According to HSE06, a complex of a missing O atom and W substituting for Hf in monoclinic HfO2 (O site surrounded by 3 Hf atoms averaging 2.08 Å away, m_tot(q = -2) = 2 μB, m_tot(q = -3) = 1 μB) (remark: the spin is unsure; the host also self-traps holes; such energies were too low in their lab check) has a vertical photoluminescence energy for hole capture at charge -3 of 4.23 eV.
At the HSE06 level, Pt on Zr's site in monoclinic ZrO2 (space group P21/c) (net spin 1 μB at charge -3 and 0 μB at charge -4, in a metastable form at charge -3) (remark: it has rearranged away from the named sites; one charge is never the lowest (negative U); the host also self-traps holes; such energies were too low in their lab check) shows a vertical photoluminescence energy for hole capture at charge -4 of 2.38 eV and a vertical photoionization energy for hole emission from charge state -3 of 5.05 eV.